With PET-MAD-S 1.6 (machine-learned potential), we obtain for a (010) slab of ordered TaAs₀.₅P₀.₅ (space group Imm2, No. 44) (3.4-Å-thick slab) a surface energy of 1.88 J/m2.

Calculations on a (010) slab of ordered Mg₀.₆Zn₀.₄O (space group Immm, No. 71) (6.4-Å-thick slab) with DFT (LDA) yield a surface energy of 1.11 J/m2.

With DFT-PBE, we obtain for a (010) slab of ordered In₀.₂Ga₀.₈As₀.₆Sb₀.₄ (space group Imm2, No. 44) (4.3-Å-thick slab) a surface energy of 0.38 J/m2.

With PET-OMat-S (machine-learned potential), we obtain for a (001) slab of trirutile-type MgTa₂O₆ (13.8-Å-thick slab) a surface energy of 1.94 J/m2.

With DFT-r2SCAN, we obtain for the (10-10) surface of h-ZrRuP (space group P-62m) (11.1 Å film) (remark: doubtful: it includes the strain energy of another functional's geometry) a surface energy of 2.38 J/m2.

With DFT-PBEsol, we obtain for the (11-20) surface of HfZr2NbN4 (space group P-6m2) (7.7 Å film) a surface energy of 2.72 J/m2.

Calculations on a (11-20) slab of 2H-AlP (7.7-Å-thick slab) with MACE-MPA-0 (machine-learned potential) yield a surface energy of 0.77 J/m2.

Calculations on a (110) slab of delta-TiN (9.0-Å-thick slab) with DFT-PBEsol (remark: doubtful: it includes the strain energy of another functional's geometry) yield a surface energy of 2.92 J/m2.

With EAM (force field), we obtain for a (11-20) slab of CoFe (space group R-3m, No. 166) (7.5-Å-thick slab) a surface energy of 2.01 J/m2.

Calculations on a (10-10) slab of RhRu₂ (space group P-3m1, No. 164) (11.7-Å-thick slab) with PW91 (remark: doubtful: it includes the strain energy of another functional's geometry) yield a surface energy of 2.76 J/m2.

Calculations on a (010) slab of W₃Ag₂ (space group Fmmm, No. 69) (6.7-Å-thick slab) with AM05 (remark: doubtful: it includes the strain energy of another functional's geometry) yield a surface energy of 2.45 J/m2.

Calculations on a (100) slab of HPbOBr (space group Pnma, No. 62) (7.3-Å-thick slab) with PET-OMAD-S (machine-learned potential) yield a surface energy of 0.30 J/m2.

Calculations on a (11-20) slab of ordered AlAs₀.₅P₀.₅ (space group P3m1, No. 156) (11.9-Å-thick slab) with DFT-PBEsol yield a surface energy of 0.80 J/m2.

Calculations on a (110) slab of cubic BAs (space group F-43m, No. 216) (15.3-Å-thick slab) with DFT-r2SCAN yield a surface energy of 1.60 J/m2.

With DFT-r2SCAN, we obtain for a (110) slab of half-Heusler TaFeSb (6.2-Å-thick slab) a surface energy of 2.23 J/m2.

With DFT (LDA), we obtain for the (11-20) surface of TaPbSe2 (space group P-6m2) (10.2 Å film) a surface energy of 1.08 J/m2.

With revPBE+D3(BJ), we obtain for a (11-20) slab of Cd₂AsCl (space group P3m1, No. 156) (8.9-Å-thick slab) (remark: doubtful: it includes the strain energy of another functional's geometry) a surface energy of 0.37 J/m2.

Calculations on a (100) slab of rutile WO₂ (7.5-Å-thick slab) with DFT-PBE yield a surface energy of 1.54 J/m2.

Calculations on a (11-20) slab of PdPtSbI (space group P3m1, No. 156) (8.5-Å-thick slab) with DFT-PBE yield a surface energy of 0.34 J/m2.

With DFT-PBEsol, we obtain for a (110) slab of AlSb (space group F-43m, No. 216) (13.1-Å-thick slab) a surface energy of 0.63 J/m2.

Calculations on the (001) surface of Rb2CaH4 (space group I4/mmm) (21.9 Å film) with PET-MAD-S 1.6 (machine-learned potential) yield a surface energy of 0.18 J/m2.

Calculations on a (110) slab of Zr₂CN (space group P4/mmm, No. 123) (4.7-Å-thick slab) with PET-OMAD-S (machine-learned potential) yield a surface energy of 1.59 J/m2.

With DFT-PBEsol, we obtain for a (010) slab of ordered Ga₀.₈Al₀.₂As₀.₈Sb₀.₂ (space group Cm, No. 8) (4.1-Å-thick slab) a surface energy of 0.55 J/m2.

Calculations on the (11-20) surface of In2CTe (space group R3m) (8.0 Å film) with PBE+D4 (remark: doubtful: it includes the strain energy of another functional's geometry) yield a surface energy of 0.65 J/m2.

With DFT-r2SCAN, we obtain for a (001) slab of ordered Zr₀.₂Ti₀.₈N (space group I4/m, No. 87) (6.5-Å-thick slab) (remark: doubtful: it includes the strain energy of another functional's geometry) a surface energy of 1.38 J/m2.

Calculations on the (110) surface of NaSbO2 (space group C2/c) (9.2 Å film) with SCAN (remark: doubtful: it includes the strain energy of another functional's geometry) yield a surface energy of 0.36 J/m2.

Calculations on the (11-20) surface of BeHg2Zn2Te5 (space group R3m) (6.6 Å film) with PET-MAD-S 1.6+D3(BJ) (machine-learned potential) yield a surface energy of 0.37 J/m2.

With DFT-PBE, we obtain for a (10-10) slab of CdMnTe₂ (space group P-3m1, No. 164) (11.0-Å-thick slab) (remark: not the ground state) a surface energy of 0.28 J/m2.

With DFT-PBEsol, we obtain for a (110) slab of LiSi₂N₃ (space group Cmc2₁, No. 36) (9.2-Å-thick slab) (remark: doubtful: it includes the strain energy of another functional's geometry) a surface energy of 1.77 J/m2.

Calculations on the (11-20) surface of HfMoN2 (space group P-6m2) (6.0 Å film) with DFT-PBEsol yield a surface energy of 1.86 J/m2.

Calculations on a (11-20) slab of ordered Sc₀.₅Al₀.₅N (space group P3m1, No. 156) (8.4-Å-thick slab) with PET-OMAD-S (machine-learned potential) yield a surface energy of 1.52 J/m2.

With DFT-r2SCAN, we obtain for the (11-20) surface of Cd2Zn2S3Te (space group P3m1) (8.1 Å film) (remark: doubtful: it includes the strain energy of another functional's geometry) a surface energy of 0.18 J/m2.